First-principles data

- amorphous oxide with a metal composition of In:Ga:Zn = 1:3:6, O atom (bonded to 1 In, 1 Ga and 1 Zn; 2.10 Å from the defect) at interstitial H (charge -1; as a hydroxyl; nearest metals Zn at 2.6 Å, Zn at 2.7 Å, Zn at 2.9 Å, Ga at 3.0 Å and In at 3.2 Å): LAK on r²SCAN geometries (remark: such values missed their lab check; a learned potential made the glass; it may ionize in a larger cell; metals trap two of the electrons, and in HSE06 such forms are almost never as stable as charge +1) ¹⁷O NMR quadrupolar coupling parameter C_Q 2.58 MHz
- amorphous indium-gallium oxide (3:1 In:Ga), O atom (bonded to 2 In and 1 Ga; 3.53 Å from the defect) at an O vacancy (charge +2; the missing O was bonded to 4 In; nearest metals In at 2.2 Å, In at 2.4 Å, In at 2.7 Å, In at 2.7 Å and In at 3.3 Å): HSE06 on r²SCAN geometries (remark: such values missed their lab check; a learned potential made the glass; includes a lasting rearrangement of the glass) ¹⁷O NMR quadrupolar coupling parameter C_Q 6.11 MHz
- amorphous oxide with a metal composition of In:Ga:Zn = 2:1:2, O atom (bonded to 2 In and 1 Ga; 3.44 Å from the defect) at interstitial H (charge -1; as a hydroxyl; nearest metals Ga at 2.3 Å, Ga at 2.5 Å, Ga at 2.6 Å, Zn at 2.6 Å and In at 2.6 Å): LAK on r²SCAN geometries (remark: such values missed their lab check; a learned potential made the glass; metals trap two of the electrons, and in HSE06 such forms are almost never as stable as charge +1; includes a lasting rearrangement of the glass) ¹⁷O NMR quadrupolar coupling parameter C_Q 4.61 MHz
- amorphous gallium-zinc oxide (1:1 Ga:Zn), O atom (bonded to 1 Ga and 2 Zn; 3.77 Å from the defect) at interstitial H (charge -1; as H on metal; nearest metals Zn at 1.6 Å, Zn at 2.0 Å, Zn at 3.2 Å, Ga at 3.2 Å and Zn at 3.5 Å): HSE06 on r²SCAN geometries (remark: such values missed their lab check; a learned potential made the glass; usually not the lowest form at this charge) ¹⁷O NMR quadrupolar coupling parameter C_Q 4.34 MHz
- amorphous indium-zinc oxide (1:5 In:Zn), O atom (bonded to 2 In and 2 Zn at 1.88 to 2.17 Å), sample 3, generated by quenching, no defect introduced: HSE06 on r²SCAN geometries (remark: such values missed their lab check; a learned potential made the glass) ¹⁷O NMR quadrupolar coupling parameter C_Q -2.09 MHz
- amorphous Ga-Zn oxide (Ga:Zn = 1:2), O atom (bonded to 2 Ga and 1 Zn at 1.84 to 1.95 Å) (the higher in coupling of 2 such), defect-free, quenched sample 4: DFT (r2SCAN) (remark: such values missed their lab check; a learned potential made the glass) ¹⁷O NMR quadrupolar coupling parameter C_Q 6.28 MHz, asymmetry parameter of the nuclear quadrupole interaction 0.48
- amorphous oxide with a metal composition of In:Ga:Zn = 1:4:1, O atom (bonded to 1 Ga and 2 Zn at 1.84 to 1.91 Å), sample 8, generated by quenching, no defect introduced: HSE06 on r²SCAN geometries (remark: such values missed their lab check; a learned potential made the glass) ¹⁷O NMR quadrupolar coupling parameter C_Q 4.54 MHz
- amorphous indium-gallium oxide (1:5 In:Ga), O atom (bonded to 1 In and 2 Ga; 2.74 Å from the defect) at interstitial H (charge +1; as a hydroxyl; nearest metals Ga at 2.2 Å, Ga at 2.5 Å, In at 2.6 Å, Ga at 2.8 Å and Ga at 3.0 Å): DFT (r2SCAN) (remark: such values missed their lab check; a learned potential made the glass) ¹⁷O NMR quadrupolar coupling parameter C_Q 5.41 MHz, asymmetry parameter of the nuclear quadrupole interaction 0.20
- amorphous oxide with a metal composition of In:Ga:Zn = 5:1:6, O atom (bonded to 2 In and 1 Zn; 2.85 Å from the defect) at interstitial H (charge -1; as H on metal; nearest metals Zn at 1.6 Å, In at 2.0 Å, In at 3.3 Å, In at 3.3 Å and Zn at 3.4 Å): LAK on r²SCAN geometries (remark: such values missed their lab check; a learned potential made the glass; usually not the lowest form at this charge; the sign means little, as η is near 1) ¹⁷O NMR quadrupolar coupling parameter C_Q -2.65 MHz
- amorphous indium-zinc oxide (1:1 In:Zn), O atom (bonded to 2 In and 2 Zn; 3.53 Å from the defect) at an O vacancy (charge +2; the missing O was bonded to 1 In and 2 Zn; nearest metals Zn at 2.0 Å, In at 2.1 Å, Zn at 2.4 Å, Zn at 3.4 Å and Zn at 3.4 Å): LAK on r²SCAN geometries (remark: such values missed their lab check; a learned potential made the glass; includes a lasting rearrangement of the glass) ¹⁷O NMR quadrupolar coupling parameter C_Q -3.08 MHz
- amorphous indium-gallium oxide (2:1 In:Ga), O atom (bonded to 4 In; 2.97 Å from the defect) at an O vacancy holding one H (charge +1; as H on metal; the missing O was bonded to 4 In; nearest metals In at 2.0 Å, In at 2.3 Å, In at 2.4 Å, In at 2.5 Å and In at 3.3 Å): LAK on r²SCAN geometries (remark: such values missed their lab check; a learned potential made the glass; includes a lasting rearrangement of the glass) ¹⁷O NMR quadrupolar coupling parameter C_Q -3.22 MHz
- amorphous oxide with a metal composition of In:Ga:Zn = 3:1:2, O atom (bonded to 2 In and 1 Ga; 3.99 Å from the defect) at interstitial H (charge -1; as a hydroxyl; nearest metals Ga at 2.3 Å, Zn at 2.6 Å, In at 2.7 Å, Ga at 2.8 Å and In at 2.8 Å): HSE06 on r²SCAN geometries (remark: such values missed their lab check; a learned potential made the glass; it may ionize in a larger cell; metals trap two of the electrons, and in HSE06 such forms are almost never as stable as charge +1) ¹⁷O NMR quadrupolar coupling parameter C_Q 4.28 MHz
- amorphous indium-zinc oxide (5:1 In:Zn), O atom (bonded to 4 In at 2.10 to 2.40 Å), sample 3, generated by quenching, no defect introduced: DFT (r2SCAN) (remark: such values missed their lab check; a learned potential made the glass) ¹⁷O NMR quadrupolar coupling parameter C_Q -2.38 MHz, asymmetry parameter of the nuclear quadrupole interaction 0.64
- amorphous oxide with a metal composition of In:Ga:Zn = 3:2:1, O atom (bonded to 2 In and 1 Ga at 1.83 to 2.14 Å), sample 7, generated by quenching, no defect introduced: DFT (r2SCAN) (remark: such values missed their lab check; a learned potential made the glass) ¹⁷O NMR quadrupolar coupling parameter C_Q 5.34 MHz, asymmetry parameter of the nuclear quadrupole interaction 0.19
- amorphous indium-gallium oxide (1:1 In:Ga), O atom (bonded to 3 In; 2.88 Å from the defect) at an O vacancy holding one H (charge -1; as H on metal; the missing O was bonded to 2 In and 2 Ga; nearest metals Ga at 2.3 Å, In at 2.3 Å, Ga at 2.5 Å, In at 2.7 Å and Ga at 2.8 Å): LAK on r²SCAN geometries (remark: such values missed their lab check; a learned potential made the glass; it may ionize in a larger cell; metals trap two of the electrons, and in HSE06 such forms are almost never as stable as charge +1) ¹⁷O NMR quadrupolar coupling parameter C_Q 4.44 MHz
- amorphous In-Ga-Zn oxide (In:Ga:Zn = 2:3:1), O atom (bonded to 2 Ga and 1 Zn; 3.73 Å from the defect) at interstitial H (charge +1; as a hydroxyl; nearest metals Ga at 2.4 Å, In at 2.5 Å, Ga at 2.5 Å, Ga at 2.8 Å and Ga at 3.0 Å): HSE06 on r²SCAN geometries (remark: such values missed their lab check; a learned potential made the glass; includes a lasting rearrangement of the glass) ¹⁷O NMR quadrupolar coupling parameter C_Q 6.15 MHz
- amorphous In-Ga-Zn oxide (In:Ga:Zn = 2:1:3), O atom (bonded to 1 In, 2 Ga and 1 Zn; 3.32 Å from the defect) at two interstitial H from a split H2 (charge 0; as one H on metal and a hydroxyl; the metals nearest to either H are Zn at 1.7 Å, Zn at 1.8 Å, Zn at 2.2 Å, In at 2.6 Å and In at 2.8 Å): HSE06 on r²SCAN geometries (remark: such values missed their lab check; a learned potential made the glass) ¹⁷O NMR quadrupolar coupling parameter C_Q 3.64 MHz
- amorphous gallium-zinc oxide (1:5 Ga:Zn), O atom (bonded to 4 Zn; 3.55 Å from the defect) at interstitial H (charge -1; as H on metal; nearest metals Zn at 1.7 Å, Zn at 2.0 Å, Zn at 2.4 Å, Zn at 2.5 Å and Zn at 2.9 Å): DFT (r2SCAN) (remark: such values missed their lab check; a learned potential made the glass; usually not the lowest form at this charge) ¹⁷O NMR quadrupolar coupling parameter C_Q -1.90 MHz, asymmetry parameter of the nuclear quadrupole interaction 0.57
- amorphous indium-zinc oxide (2:1 In:Zn), O atom (bonded to 2 In and 1 Zn; to 3 In and 1 Zn without the defect; 2.88 Å from the defect) at an O vacancy holding one H (charge +1; as H on metal; the missing O was bonded to 3 In; nearest metals In at 1.7 Å, In at 2.0 Å, In at 3.3 Å, Zn at 3.5 Å and In at 3.6 Å): HSE06 on r²SCAN geometries (remark: such values missed their lab check; a learned potential made the glass; includes a lasting rearrangement of the glass) ¹⁷O NMR quadrupolar coupling parameter C_Q 2.99 MHz
- amorphous oxide with a metal composition of In:Ga:Zn = 1:1:2, O atom (bonded to 1 In, 1 Ga and 2 Zn; 3.19 Å from the defect) at an O vacancy holding one H (charge -1; as H on metal; the missing O was bonded to 2 Ga and 1 Zn; nearest metals Ga at 1.5 Å, Ga at 1.7 Å, Zn at 2.1 Å, Zn at 3.2 Å and Zn at 3.4 Å): DFT (r2SCAN) (remark: such values missed their lab check; a learned potential made the glass; metals trap two of the electrons, and in HSE06 such forms are almost never as stable as charge +1) ¹⁷O NMR quadrupolar coupling parameter C_Q 2.62 MHz, asymmetry parameter of the nuclear quadrupole interaction 0.67
- amorphous Ga2O3, O atom (bonded to 3 Ga at 1.81 to 2.25 Å), defect-free, quenched sample 8: DFT (r2SCAN) (remark: such values missed their lab check; a learned potential made the glass) ¹⁷O NMR quadrupolar coupling parameter C_Q 5.59 MHz, asymmetry parameter of the nuclear quadrupole interaction 0.40
- amorphous Ga-Zn oxide (Ga:Zn = 5:1), O atom (bonded to 2 Ga and 1 Zn at 1.82 to 1.92 Å), defect-free, quenched sample 5: DFT (r2SCAN) (remark: such values missed their lab check; a learned potential made the glass) ¹⁷O NMR quadrupolar coupling parameter C_Q 5.72 MHz, asymmetry parameter of the nuclear quadrupole interaction 0.24
- amorphous indium-zinc oxide (1:3 In:Zn), O atom (bonded to 1 In and 3 Zn; 3.42 Å from the defect) at interstitial H (charge -1; as a hydroxyl; nearest metals In at 2.5 Å, Zn at 2.5 Å, Zn at 2.6 Å, Zn at 2.6 Å and Zn at 2.7 Å): DFT (r2SCAN) (remark: such values missed their lab check; a learned potential made the glass; it may ionize in a larger cell; metals trap two of the electrons, and in HSE06 such forms are almost never as stable as charge +1; includes a lasting rearrangement of the glass; the sign means little, as η is near 1) ¹⁷O NMR quadrupolar coupling parameter C_Q -2.65 MHz, asymmetry parameter of the nuclear quadrupole interaction 0.98
- In₂O₃ with an amorphous structure, O atom (bonded to 4 In; 3.59 Å from the defect) at interstitial H (charge +1; as a hydroxyl; nearest metals In at 2.4 Å, In at 2.4 Å, In at 2.5 Å, In at 2.7 Å and In at 3.5 Å): DFT (r2SCAN) (remark: such values missed their lab check; a learned potential made the glass; the structure isn't a minimum in HSE06) ¹⁷O NMR quadrupolar coupling parameter C_Q -1.95 MHz, asymmetry parameter of the nuclear quadrupole interaction 0.76
- amorphous oxide with a metal composition of In:Ga:Zn = 4:1:1, O atom (bonded to 1 In, 1 Ga and 1 Zn; 3.70 Å from the defect) at an O vacancy (charge 0; the missing O was bonded to 2 In, 1 Ga and 1 Zn; nearest metals Zn at 1.7 Å, Ga at 1.7 Å, In at 2.4 Å, In at 2.4 Å and Ga at 3.3 Å): LAK on r²SCAN geometries (remark: such values missed their lab check; a learned potential made the glass) ¹⁷O NMR quadrupolar coupling parameter C_Q 5.09 MHz
- amorphous oxide with a metal composition of In:Ga:Zn = 1:2:1, O atom (bonded to 1 In and 2 Ga; 2.23 Å from the defect) at interstitial H (charge -1; as a hydroxyl; nearest metals Ga at 2.4 Å, Ga at 2.5 Å, In at 3.1 Å, Ga at 3.3 Å and Ga at 3.3 Å): DFT (r2SCAN) (remark: such values missed their lab check; a learned potential made the glass; metals trap two of the electrons, and in HSE06 such forms are almost never as stable as charge +1; includes a lasting rearrangement of the glass) ¹⁷O NMR quadrupolar coupling parameter C_Q 3.59 MHz, asymmetry parameter of the nuclear quadrupole interaction 0.61
- amorphous indium-gallium oxide (1:2 In:Ga), O atom (bonded to 2 In and 1 Ga; 2.84 Å from the defect) at an O vacancy holding two H (charge +2; as one H on metal and a hydroxyl; the missing O was bonded to 2 In and 1 Ga; nearest metals Ga at 1.9 Å, In at 2.3 Å, In at 2.4 Å, In at 3.4 Å and Ga at 3.5 Å): HSE06 on r²SCAN geometries (remark: such values missed their lab check; a learned potential made the glass; includes a lasting rearrangement of the glass) ¹⁷O NMR quadrupolar coupling parameter C_Q 5.72 MHz